* Ca3SiO (Pm-3m, #221): r2SCAN formation energy -1.64 eV per atom
* LiCrV(PO4)2F2 (P1, #1): r²SCAN+U formation energy -2.63 eV per atom
* Pd8Cu2Al (C2/m, #12): r2SCAN formation energy -0.28 eV per atom
* MnTi4Te8 (R-3m, #166): r²SCAN+rVV10 formation energy -0.77 eV per atom
* Y3Mg2AgAu3 (Amm2, #38): r2SCAN formation energy -0.72 eV per atom
* Zr4Cu2S (C2/m, #12): r2SCAN formation energy -0.60 eV per atom
* Ca2Ir3Ge5 (Ibam, #72): r2SCAN formation energy -0.63 eV per atom
* Mg5Zn2Ga5 (C2/m): r2SCAN formation energy -0.10 eV per atom
* NiAs-type IrSn: r2SCAN formation energy -0.25 eV per atom
* Pd7SnGe2 (I4/mmm, #139): r2SCAN formation energy -0.49 eV per atom
* NpCoC2 (Amm2, #38): r2SCAN formation energy -0.23 eV per atom
* GaCrTaO6 (P4_2nm, #102): r²SCAN+U formation energy -2.49 eV per atom
* LiNiTc2O8 (P-3m1): r²SCAN+U formation energy -1.59 eV per atom
* ordered Sr0.25Ca0.75Zn2 (P3m1, #156): r2SCAN formation energy -0.26 eV per atom
* AuInSe2 (P-42_1m, #113): r²SCAN+rVV10 formation energy -0.42 eV per atom
* Ca3TiTa3N8 (R-3m): r2SCAN formation energy -1.46 eV per atom
* C16H8F6O2 (P2_1/c, #14): r²SCAN+rVV10 formation energy -0.51 eV per atom
* Tl3TeCl (C2/m, #12): r²SCAN+rVV10 formation energy -0.64 eV per atom
* Ti5VRh6 (Immm, #71): r2SCAN formation energy -0.78 eV per atom
* Sc3CuAu2Zn3 (P-62m, #189): r2SCAN formation energy -0.58 eV per atom
* Ca2LaPt2 (P21/m): r2SCAN formation energy -0.97 eV per atom
* Y3V2N6 (I4/mmm): r2SCAN formation energy -1.57 eV per atom
* C20H18N2O8 (P-1): r²SCAN+rVV10 formation energy -0.34 eV per atom
* Cs2Al2ZrMo6O24 (P-1): r2SCAN formation energy -2.48 eV per atom
* CaAl2SiN4 (Pmn2_1, #31): r2SCAN formation energy -1.46 eV per atom
* Ti5In2Si2 (Cmce): r2SCAN formation energy -0.49 eV per atom
* Y3Rh2Ge4 (C2/m): r2SCAN formation energy -0.96 eV per atom
* Pd6CuAu (P4/mmm, #123): r2SCAN formation energy -0.06 eV per atom
* Rh3Be5 (Cmmm, #65): r2SCAN formation energy -0.62 eV per atom
* MgAuIn (P-62m, #189): r2SCAN formation energy -0.42 eV per atom
* ScTiGe (I4/mmm): r2SCAN formation energy -0.78 eV per atom
* Mg2RhPt5 (Pbam, #55): r2SCAN formation energy -0.57 eV per atom